Q: What does r2SCAN give for the (010) surface of Ca3Ni2Ga4 (space group C2/m) (6.4 Å film)?
A: The density of states N(E) averaged over approximately EF ± 0.2 eV is 0.659 states/eV per atom.

Task: estimate the HSE06 result for the neutral Ta_Ru defect in Ta2RuFe3 (space group No. 194) (36 atoms per supercell) (remark: doubtful).
Answer: cell spin magnetic moment 51.88 μB

Q: What does SevenNet-l3i5 (machine-learned potential) give for SrAuP (space group No. 36)?
A: The K0 is 36 GPa.

Task: estimate the PET-OMat-S (machine-learned potential) result for CsRbNa4Ag6P4 (space group No. 10).
Answer: arithmetic mean of the Voigt and Reuss shear moduli 8.77 GPa, modulus of elasticity (Hill average) 23.67 GPa, highest Γ-point phonon frequency of the simulation cell 308.3 cm⁻¹, ΔH_mix relative to RbNa2Ag3P2 (R-3m) and CsNa2Ag3P2 (R-3m) 0.570 meV/atom, Voigt-Reuss-Hill Poisson ratio ν_VRH 0.349 and polycrystalline longitudinal elastic wave velocity vl 2.908 km s⁻¹

Task: estimate the optPBE-vdW result for the neutral v_Pt defect (next to 4 Au, 4 Pt and 4 Zn) in Pt3AuZn2 (space group No. 123) (pure-element reservoirs, 24-atom supercell) (remark: doubtful: it includes the strain energy of another functional's geometry).
Answer: formation energy 0.5 eV

Task: estimate the HSE03 result for the (100) surface of RuRh2Pt (space group I-4m2) (9.5 Å film).
Answer: calculated VBM–CBM gap 0.0 eV

Q: What does HSE06 give for the neutral v_Sr defect in Sr2CaPd3Sb4 (space group No. 115) (pure-element reservoirs, 30-atom supercell) (remark: doubtful: it includes the strain energy of another functional's geometry)?
A: The formation energy is 3.3 eV.

Task: estimate the SOGGA result for the neutral v_Ni defect in Mg2NiAu4 (space group No. 139) (28 atoms per supercell).
Answer: density of states N(E) averaged over approximately EF ± 0.4 eV 0.355 states/eV per atom

Q: What does PBEsol give for Pt2Cu13 (space group No. 2)?
A: The K0 is 183 GPa.

Task: estimate the PBEsol result for the (100) surface of Zr2IrPtSi2 (space group Pmn21) (5.8 Å film).
Answer: surface energy σ 2.6 J m-2

Q: What does HSE06 give for a (100) slab of NiAgCu2 (space group No. 139) (9.3 Å thin film) (remark: doubtful: it includes the strain energy of another functional's geometry)?
A: The surface energy σ is 1.3 J m-2.

Task: estimate the PBEsol result for a neutral Sb vacancy (site 2 of 2) in Ga3PSb2 (space group P3m1) (24-atom cell).
Answer: average nearest-neighbor outward relaxation at the defect site -0.309 angstrom and largest displacement magnitude among host-lattice atoms 0.519 angstrom